Simulation summary

amorphous In-Ga-O with In:Ga = 2:1, O atom (bonded to 3 In and 1 Ga; 3.30 Å from the defect) at interstitial H (charge -1; as a hydroxyl; nearest metals Ga at 2.4 Å, In at 2.6 Å, In at 2.6 Å, Ga at 2.8 Å and In at 2.9 Å); HSE06 on r2SCAN geometries (remark: such values missed their lab check; a learned potential made the glass; metals trap two of the electrons, and in HSE06 such forms are almost never as stable as charge +1); quadrupole coupling C_Q of ¹⁷O: -2.84 MHz
N2(ads) → 2 N(ads) on mixed-terminated (Co/Si) CoSi(100); harmonic transition-state theory on r2SCAN+rVV10//rev-vdW-DF2 (remark: the same calculation in rev-vdW-DF2 missed its lab check on barriers; the slab's lower magnetic state isn't used); log10 of the forward rate constant in s⁻¹ (200 °C): -15.9; log10 of the forward rate constant in s⁻¹ (300 °C): -11.1; log10 of the forward rate constant in s⁻¹ (400 °C): -7.7; log10 of the reaction probability per collision from the gas (300 °C): -17.3
ClF3 adsorbed on bare α-Al2O3(0001), coverage 0.73 per nm², reacted: split into F2Cl (on Al) and F (on Al), 1 Cl-F bond opened; r2SCAN+rVV10 (remark: not checked against measurements; other products may be lower); reactive adsorption energy from the gas (negative if exothermic): -4.70 eV
clean TiN(100), reaction [C6H5S]* + Ru(EtCp)2 → EtCp* + [C6H5S]Ru(EtCp) (Ru(EtCp)2 = bis(ethylcyclopentadienyl)ruthenium) at a full inhibitor layer of benzenethiol (bound by PhSH → C6H5S* + ½ H2; 2.8 per nm²), 1.78 nm² cell; r2SCAN+rVV10 (remark: not checked against measurements; from a constrained structure, not a true saddle; the constraint may raise the top; the products lie above the transition state); transition-state energy (relative to the separated reactants): 1.99 eV